First-principles data

formula  symmetry  functional  remark  electron effective mass m* [m₀]
trigonal CaMg2AsBi  P3m1, trigonal  TASK  -  0.43
trigonal HgPb2SSe2  P3m1, trigonal  WC  -  0.11
trigonal Sn2TiSrBa2O9  P-3m1, trigonal  PBEsol  -  0.36
rhombohedral Zn3Cd2S2Te3  R3m, rhombohedral  N12  doubtful: the gap is so narrow that the bands may be inverted  0.09
rhombohedral B7P2As3Sb2  R3m, rhombohedral  PBEsol  doubtful: the gap is so narrow that the bands may be inverted  0.33
tetragonal HgAg2SiS4  I-42m, tetragonal  PBEsol  -  0.13
monoclinic CdCu2SiSeTe3  Cm, monoclinic  HSE06  -  0.12
trigonal Sn4S5Se3  P3m1, trigonal  rVV10  -  0.34
YZn2SbO6  R3  PBEsol  -  0.30
tetragonal GaKGeS4  I-4, tetragonal  HSE06  -  0.50
tetragonal SnPb7Te8  P4/mmm, tetragonal  v2-sregTM  -  0.15
triclinic Cd2Li2BrCl5  P1, triclinic  PBEsol  -  0.39
monoclinic Y4GeO8  C2/m, monoclinic  LDA  -  0.58
orthorhombic InScLaN3  Imm2, orthorhombic  r²SCAN+rVV10  -  0.25
Cs4TeSe  P4/mmm  HSE06  -  0.33
orthorhombic Ba4SbI4Cl  Immm, orthorhombic  HSE06  doubtful  0.48
Rb5LiO6  Imm2  PBEsol  -  0.69
trigonal Ti2Si3C5  P3m1, trigonal  r2SCAN  doubtful  1.49
rhombohedral InZn3ScO6  R3m, rhombohedral  PBEsol  -  0.22
rhombohedral MgBaSe2O6  R-3, rhombohedral  r2SCAN  -  1.66
Al6P5As  P-4m2  PBEsol  -  0.31
triclinic TiHf2Se4S2  P-1, triclinic  HSE03  doubtful  0.56
triclinic InTlBa2Br5Cl  P1, triclinic  PBEsol  -  1.17
Cs2CdCl2Br2  I4/mmm  r²SCAN+D3(BJ)-ATM  -  0.47